| Compound | Space group | Theory | Remark | Energy relative to the P-4m2 structure [meV/atom] |
|---|---|---|---|---|
| M-YTaO4 | C2/c | AM05 | doubtful: it includes the strain energy of another functional's geometry | -206.5 |